* CH₃C(CH₂)(CH₃)N* → CH₃C(CH₂)CH₃* + N* on the Al-terminated Al₃Ta(110) surface: optB88-vdW//rev-vdW-DF2 (remark: not checked against measurements) reaction energy E_rxn, non-interacting separate adsorbates 0.30 eV
* W(110) + 3.5 F nm⁻² (terrace), etch step *WO2 + *F → WO2F(g) (the W is an adatom, and takes F from the terrace), 1.13 nm² cell: RPBE//r²SCAN+rVV10 (remark: not checked against measurements) ΔE to the adsorbed final state, prior to desorption -0.28 eV
* pristine TiN(100), reaction Hf(OiPr)4 → Hf(OiPr)3* + OiPr* (Hf(OiPr)4 = tetraisopropoxohafnium), 1.78 nm² cell: RPBE//r²SCAN+rVV10 (remark: not checked against measurements) E(adsorbed products) − E(separated reactants), with the surface annealed 0.92 eV
* splitting of adsorbed O₂ into 2 oxygen adatoms on the (111) surface of rhodium precovered with 1.9 ethylcyclopentadienyl ligands per square nanometer, 1.57 nm² cell: optB88-vdW//rev-vdW-DF2 (remark: not checked against measurements) reaction energy E_rxn, non-interacting separate adsorbates -2.34 eV